First-principles data

Crystal, Space group, Case, Theory, Remark, Mean radial displacement of the defect's first coordination shell (positive outward) [Å], Maximum change in position of a host atom [Å]
Ba3In3Ga2, P63/mmc, "neutral In-on-Ga antisite, 32-atom cell", r2SCAN, -, 0.090, 0.230
Ti2SiGe3, C222, "neutral Si monovacancy (V_{Si}), 36 atoms per supercell", r2SCAN, -, -0.020, 0.135
HfZr4Se10, C2/m, "neutral Se monovacancy (V_{Se}) (site 1 of 5), 30 atoms per supercell", r2SCAN+D3(BJ), -, 0.351, 0.374
RhPd2Cu9, P4/mmm, "neutral Cu monovacancy (V_{Cu}) (site 3 of 4), 48 atoms per supercell", r2SCAN, -, -0.017, 0.079
Hf3Sn2Se5Te5, P1, "neutral Hf vacancy (site 3 of 3), 30-atom cell", r2SCAN+D3(BJ), "doubtful: the cell, or its vacuum, may be too small for this result", 0.045, 1.031
Ca2Pt4AuSn3, P-4m2, "neutral antisite Ca on the Sn sublattice (Ca_{Sn}) (5-fold site), 30 atoms per supercell", r2SCAN, -, 0.154, 0.353
Cs2Ca2PAs, P4mm, "neutral Cs monovacancy (V_{Cs}) (next to 4 As, 4 Ca, 4 Cs and 2 P), 48 atoms per supercell", r2SCAN, -, -0.088, 0.344
MnAu2Al, P6_3/mmc, "neutral antisite Al on the Mn sublattice (Al_{Mn}), 32 atoms per supercell", r2SCAN, -, -0.027, 0.080
Ge3Si5, P-4m2, "neutral Ge monovacancy (V_{Ge}) (site 2 of 2), 32 atoms per supercell", r2SCAN, -, -0.176, 0.194
NaSrRu2O6, Pmc2_1, "neutral antisite Sr on the Na sublattice (Sr_{Na}), 40 atoms per supercell", r2SCAN, -, 0.025, 0.154
LiZr3, I4/mmm, "neutral antisite Li on the Zr sublattice (Li_{Zr}) (site 2 of 2), 32 atoms per supercell", r2SCAN, -, -0.001, 0.093
MgCdSSe, Cm, "neutral Mg monovacancy (V_{Mg}) (next to 1 S and 3 Se), 36 atoms per supercell", r2SCAN, -, -0.089, 0.276
Ti3IrO, I4/mcm, "neutral O monovacancy (V_{O}), 30 atoms per supercell", r2SCAN, -, -0.020, 0.025
BaCa3Al8, Cm, "neutral Al vacancy (site 1 of 6), 36-atom cell", r2SCAN, -, 0.093, 0.198
Au2CuSn3, P312, "neutral antisite Cu on the Au sublattice (Cu_{Au}) (next to 2 Cu and 6 Sn), 36 atoms per supercell", r2SCAN, -, -0.094, 0.106
CrAl2, Cmcm, "neutral Cr vacancy, 48-atom cell", r2SCAN, -, -0.036, 0.223